{"formula": "adjacent substitutional cobalt (on the molybdenum site) and oxygen (on the sulfur site) in free-standing monolayer 2H-MoS2", "xc": "r2SCAN+rVV10", "remark": "not checked against measurements", "formation energy when neutral (from hcp Co, O2 gas, bcc Mo and α-S) [eV]": 2.61}